formula & space group & system & theory & remark & result \\
\hline
cubic Nb$_3$Sb & Pm$\bar{3}$n, #223 & neutral Sb vacancy, 32-atom simulation cell & DFT-r2SCAN & - & average DOS within approximately ±0.4 eV of the Fermi level 0.885 states/eV per atom \\
tetragonal ordered Sn$_{0.25}$Ge$_{0.75}$ & I$\bar{4}$2d, #122 & Sn-site In, 1/8 substitution & DFT-r2SCAN & - & average DOS within approximately ±0.4 eV of the Fermi level 0.131 states/eV per atom \\
hexagonal Al$_6$FeGe$_2$(10$\bar{1}$0) slab & P$\bar{6}$2m, #189 & t$_{film}$ = 11.7 Å & r2SCAN+rVV10 & - & average DOS within approximately ±0.2 eV of the Fermi level 0.234 states/eV per atom \\
tetragonal EuH$_6$Mg$_2$ & P4/mmm, #123 & neutral Eu on the Mg site, 36-atom simulation cell & r2SCAN+SOC & - & calculated E$_{gap}$ (HOMO-LUMO) 0.000 eV \\
monoclinic As$_5$Ga$_3$In$_5$Sb$_3$ & Cm, #8 & neutral As on the Sb site (site 1 of 3), 48-atom simulation cell & DFT-PBEsol & - & calculated E$_{gap}$ (HOMO-LUMO) 0.000 eV \\
AgBi3S5 & C2/m & Sb substituting for Bi (site 1 of 3), 1 in 18 & DFT (LDA) & doubtful: it includes the strain energy of another functional's geometry & substitution energy E$_{sub}$ 0.32 eV \\
L12-ordered Fe$_3$Pt & - & Pt-site Ru, 1/8 substitution & AM05 & - & average DOS within approximately ±0.4 eV of the Fermi level 1.253 states/eV per atom; DOS spin polarization near E$_F$ -41.51 %; maximum spin magnetic moment on a single atom 2.712 μ_B \\
BiNiF6 & R-3 & Cd substituting for Ni, 1 in 4 & r2SCAN+SOC & - & average DOS within approximately ±0.4 eV of the Fermi level 0.148 states/eV per atom; max. abs. orbital moment on a single atom 0.037 μ_B \\
orthorhombic Na$_2$PtTe$_2$ & Cmc2$_1$, #36 & - & HSE12s & - & calculated band-gap energy 1.43 eV \\
trigonal NbS (niobium(II) sulfide) & P3m1, #156 & Nb-site Pb, 1/18 substitution & AM05 & doubtful: it includes the strain energy of another functional's geometry & substitution energy E$_{sub}$ 3.99 eV \\
orthorhombic ordered GaP$_{0.5}$As$_{0.5}$ & Pmc2$_1$, #26 & neutral P vacancy (site 1 of 2), 32-atom simulation cell & DFT-r2SCAN & - & mean outward NN displacement Δr around the defect -0.146 Å; largest atomic shift in the host crystal 0.741 Å \\
Zn4In2AsPN8 & Pm & - & DFT-PBEsol & - & transverse elastic wave velocity in the polycrystal 3.589 km s⁻¹; Debye temperature from elastic constants 522.6 K \\